First-principles data

compound, space group, system, theory, remark, result, experimental value
intermetallic Li₂Pd, P6/mmm, r2SCAN structure, r2SCAN+SOC + Boltzmann transport with a constant relaxation time, the same calculation in r2SCAN missed its lab check on Hall coefficients for a constant mean free path; the lattice has imaginary phonons at 295 K in one or more functionals; so anisotropic that a polycrystal's value can lie far from the mean, ordinary low-field Hall coefficient RH for B ∥ a at 295 K (negative for electrons) -1.01 ×10⁻¹⁰ m³/C; normal Hall coefficient at 295 K in a weak magnetic field parallel to c (negative for n-type conduction) -0.405 ×10⁻¹⁰ m³/C; orientationally averaged weak-field ordinary Hall coefficient at 295 K -0.807 ×10⁻¹⁰ m³/C, -
non-crystalline InGaZnO₄ formed by cooling at 3 kelvin per picosecond, -, "Ga atom (bonded to 4 O; 2.87 Å from the defect) at an O vacancy holding one H (charge +1; as H on metal; the missing O was bonded to 1 Ga and 2 Zn; nearest metals Ga at 1.5 Å, Zn at 2.0 Å, Zn at 2.6 Å, Ga at 2.9 Å and Ga at 2.9 Å)", LAK on r2SCAN geometries, such values missed their lab check; a learned potential made the glass; includes a lasting rearrangement of the glass, C_Q(⁷¹Ga) -13.6 MHz, -
cluster of 6 Ag atoms on graphene, -, lowest flat-lying form, r2SCAN+rVV10, -, minimum Ag-Ag interatomic distance in the cluster 2.65 Å; d_min(C_surf) 3.28 Å; Q_Bader of the cluster 0.08 e; net spin magnetization of the cluster by Hirshfeld partitioning 0.0 μ_B; adhesion energy relative to the free cluster frozen in its supported geometry (positive = bound) 1.08 eV, -
gas-phase electron-impact dissociative ionization MoF₄ + e⁻ → F⁺ + MoF₃ + 2e⁻, -, -, CCSD(T)//ωB97X-D3(BJ), not checked against measurements, minimum energy thermochemically required for the reaction at 0 K 21.78 eV, -
amorphous phase of In-Ga-Zn-O with 4:2:3 cation stoichiometry, -, "O atom (of a hydroxyl; neighbours Zn at 2.02 Å (which has 4 O), Zn at 2.05 Å (4 O), In at 2.30 Å (6 O); H at 0.993 Å; 0.99 Å from the defect) at interstitial H (charge +1; as a hydroxyl; nearest metals Zn at 2.3 Å, Zn at 2.4 Å, In at 2.7 Å, In at 2.8 Å and Ga at 2.9 Å), 1 eV broadening, energy scale calibrated to ZnO's measured peak", LAK with a full core hole on r2SCAN geometries, not checked against measurements; a learned potential made the glass; the structure isn't a minimum in HSE06; includes a lasting rearrangement of the glass, O K-edge XAS cross section at the maximum of the sole peak 1.16 Mb, -
c-elemental silicon, -, point defect Pt_{Si}, DD-RSH-CAM, "not converged with the cell's size; spin-orbit coupling matters here, and is left out; less sure for a partly filled d or f shell", charge-state transition level (+/0) referenced to the VBM 0.35 eV; charge-state transition level (+/0) under the CBM 0.73 eV; charge-state transition level (0/-) referenced to the VBM 0.91 eV; charge-state transition level (0/-) under the CBM 0.18 eV, "Si (Fd-3m): defect level above the valence band 0.32 eV (for Pt, donor, deep), defect level below the conduction band 0.85 eV (for Pt, donor level, substitutional), defect level above the valence band 0.92 eV (for Pt, acceptor, upper of two levels), defect level below the conduction band 0.25 eV (for Pt, deep acceptor)"
bare W(110) slab, -, "reaction HfCl4 → HfCl3* + Cl* at a full inhibitor layer of benzaldehyde (bound by benzaldehyde → C7H5O* + ½ H2; 2.0 per nm²), less one molecule per cell,, 1.48 nm² cell", optB88-vdW//r2SCAN+rVV10, not checked against measurements, "apparent activation energy relative to the separated reactants -2.52 eV; surface reaction barrier starting from the adsorbed state 0.11 eV; ΔETS = ETS(with inhibitor) − ETS(without inhibitor), best site on each surface -0.08 eV; reaction energy to the adsorbed products, relative to the separated reactants -2.59 eV", -
lutetium nickel phosphide (LuNiP), P6₃/mmc, r2SCAN structure, LAK, -, "a-axis ρ₀λ figure of merit in the constant-mean-free-path approximation 16.4 ×10⁻¹⁶ Ω m²; resistivity–mean free path product for transport along c, constant-λ approximation 15.9 ×10⁻¹⁶ Ω m²; ρλ product (constant mean free path, from the direction-averaged conductivity) 16.2 ×10⁻¹⁶ Ω m²", -